Simulation summary

α-cristobalite SiO2(101) surface with 4.9 single silanol groups per nm², band of the O-H stretch of OH bonded to Si (2 modes per cell) at the reacting site before the step Hf-O-H* + HfCl4 → Hf-O-HfCl3* + HCl (earlier: HfCl4 binds at O-H and loses Cl as HCl, then H2O replaces the grafted group's Cl with OH, releasing HCl (three times)), in-plane cell area of 1.6 nm² / rev-vdW-DF2 / avg. bond length (stretching bonds): 0.975 Å
clean, 2×1-reconstructed (001) face of silicon, band of the symmetric Si-Cl stretch of Cl bonded to Si (one mode per cell) at the reacting site after the step SiH2Cl2(g) → SiHCl2* + H* (at the two atoms of one dimer (bare Ge and bare Ge)), in-plane cell area of 2.4 nm² / rev-vdW-DF2 (remark: the product may have lower forms) / avg. bond length (stretching bonds): 2.068 Å